Crystal  System  Method  Remark  Forward activation energy [eV]  Back-reaction barrier, E_b,rev [eV]  Reaction energy, ΔE [eV]
Si(001) surface covered with Si2N2O  Si dangling bond (backed by three Si, a centre of the Pb family) near the interface, 0.8 Å into the Si from interface 1, total charge 0, reaction: Si-H + H′2 → Si-H′ + HH′  r2SCAN  one path at one site in one model; the same calculation in HSE06 missed its lab check  2.38  2.48  -0.10